First-principles data

Task: estimate the ωB97M-V/C-PCM//B3LYP-D4 result for the aqueous oxidation of the Ge-Si bond of GeH-Si at a corner of a ten-atom cage cut from silicon and capped with H, as on a (111) face, with Si elsewhere (a cluster model of SiGe) by HO2⁻ (multistep oxidation in 1 M etchant with 3 extra explicit solvent waters) (remark: this method missed its lab check; the change with temperature is unreliable; ωB97M-V's barriers for Ge and SiGe are far above those from measured etch rates).
Answer: base-10 logarithm of the per-bond Eyring rate in s⁻¹ at 80 °C and an etchant concentration of 1 mol L⁻¹ 4.1

Task: estimate the HSE06-D3(BJ)//r2SCAN+rVV10 result for the reaction H* + H* → H2(g) (recombinative desorption) at the two atoms of one dimer (Ge-H and Ge-H) on otherwise clean Ge0.875Sn0.125(001)-(2×1) coherently strained to Ge (−1.9% strain) (cell cross-section 2.56 nm² parallel to the surface) (remark: not checked against measurements; one random arrangement of the alloy; other bonds change too; the surface rearranged as it relaxed).
Answer: net reaction energy to the desorbed, separated products 1.16 eV, reaction energy, final state = products on the surface before desorption 1.07 eV and desorption energy of the gaseous product 0.09 eV

Task: estimate the transition-state theory on HSE06-D3(BJ)//r2SCAN+rVV10 result for H2O adsorbed on a full inhibitor layer of bis(dimethylamino)dimethylsilane (bound by SiMe2(NMe2)2 + H* → SiC4H12N* + C2H7N; 2.1 per nm²) on amorphous SiO2 with 4.1 OH per nm² (1.45 nm² cell) (remark: r2SCAN+rVV10 missed its lab check on layers' densities and losses; one patch of a glass that a learned potential made; the slab has a lower form).
Answer: E_a(molecular desorption, 250 °C) in the Arrhenius rate law 0.52 eV, log10 of the molecular desorption rate constant in s⁻¹ at 150 °C 10.8, log10 of the molecular desorption rate constant in s⁻¹ at 250 °C 12.0 and log10 of the molecular desorption rate constant in s⁻¹ at 350 °C 12.8

Q: What does r2SCAN+rVV10 give for Ge-site Hf in Ge4Se3S (#2) (ordered alloy, Wyckoff position 2i with 1 S and 2 Se neighbors at an average distance of 2.53 Å) (remark: this charge state isn't settled)?
A: The Bader charge of the Hf atom in charge state 0 is 1.79 e.

Task: estimate the scalar-relativistic CCSD(T) result for an isolated neutral Al–Pd atom pair (zero of energy at infinitely separated atoms, lowest electronic state obtained) (remark: not checked against measurements).
Answer: interatomic potential energy U(r) at r = 1.8 Å -1.067 eV and interatomic potential energy U(r) at r = 2 Å -2.493 eV

Task: estimate the ωB97M-V//ωB97X-D3(BJ) result for the gas-phase DEA pathway of Zn(CF3)2 with Zn(CF3)⁻ as the ionic fragment and CF3 as the neutral fragment (remark: not checked against measurements).
Answer: reaction threshold energy from thermochemistry at 0 K 1.32 eV

Task: estimate the PBEsol at r2SCAN's lattice result for a N interstitial defect neighboring Ge at a substitutional site in diamond cubic elemental silicon (C1 geometry, q = -1).
Answer: average N–Si bond length (2 bonds of the defect N, 64-site supercell, single k-point) 1.667 Å

Task: estimate the r2SCAN+rVV10 result for PH3 on amorphous Al2O3 with fluorine at 7.2 per nm² (molecular adsorbate, areal density 0.90 nm⁻²) (remark: one small patch, and a learned potential made the glass; the surface is metastable, as it has a lower form).
Answer: shortest P-Al bond length between adsorbate and surface 2.54 Å and largest P-H bond length change, adsorbed minus free molecule -0.012 Å

Task: estimate the PBE0-D3(BJ) result for gaseous Cu(OiPr).
Answer: d(Cu-O), centre to ligand 1.774 Å, IAO atomic charge at the Cu centre 0.58 e and QTAIM atomic charge q(Cu) at the central atom 0.55 e

Task: estimate the r2SCAN with HSE06 band edges + a polaron self-interaction correction result for Zr-site Si in hafnium zirconate (#65) (remark: the host's gap may be too narrow; the carriers probably lie mostly on the host's atoms).
Answer: donor level (0/+1) above E_v 0.99 eV and donor level (0/+1) below E_c 4.30 eV

Q: What does HSE06 hybrid DFT give for beryllium- and titanium-codoped wurtzite GaN, with 16.7% and 16.7% of cation sites occupied, respectively (fully relaxed, single Ga32Be8Ti8N48 SQS) (remark: not checked against measurements)?
A: The a-axis lattice parameter is 3.151 Å and the lattice constant c is 5.057 Å.

Task: estimate the rev-vdW-DF2 result for an ordered monolayer of the alcohol C18H38O (R-OH → RO* + H*, R = octadecyl, H* on a surface anion) on bare monoclinic WO3(001) (1.84 molecules per nm², 1 per cell) (remark: protons moved, so the layer isn't quite the equation's product).
Answer: total number of gauche linkages in the tails 0 per cell, average number of molecule–surface bonds 1 per molecule and bond length between the molecule's anchoring O atom and the substrate W 2.26 Å

Task: estimate the HSE06 hybrid DFT result for S on N's site in BN (F-43m) (charge +1).
Answer: onsite force constant Φ_ii of the sulfur atom along any direction 44.1 eV/Å²

Q: What does HISS give for In-site Cr in bixbyite diindium trioxide (6-coordinate In site, mean In–O bond length 2.18 Å, spin-only moments 2 μB (charge +1) and 3 μB (charge 0), charge +1 in a higher-lying local minimum) (remark: such values missed their lab check)?
A: The vertical optical emission energy, conduction band to defect, charge +1 before capture is 1.43 eV and the E_opt (vertical), electron photoionization to the conduction band from charge 0 is 3.48 eV.

Q: What does ωB97M-V/C-PCM//B3LYP-D4 give for Si-Si scission by HF(aq) (Si model cluster: Si(SiH3)(OH)F-SiH3) (extra explicit waters: 3, etchant: 1 M, mechanism: associative) (remark: this method missed its lab check; in ωB97M-V/SMD it lies below a neighboring minimum, so is no barrier from that side)?
A: The G(TS3, H transfer) − G(isolated reactants) at 25 °C is 62.1 kJ/mol.

Task: estimate the RPBE on rescaled PBEsol geometries result for an unsupported 0.42-nm-thick nanosheet with (100) faces, made of cobalt monoaluminide (#221) (3 atomic layers, Al-terminated on both sides, T = 300 K, transport along [011]) (remark: not checked against measurements).
Answer: Sharvin conductance per unit width with E_F shifted by -0.2 eV 4.33 G₀/nm, Sharvin conductance per unit width with E_F shifted by -0.1 eV 4.56 G₀/nm, Sharvin conductance per unit width with E_F shifted by +0.1 eV 5.54 G₀/nm and Sharvin conductance per unit width with E_F shifted by +0.2 eV 6.00 G₀/nm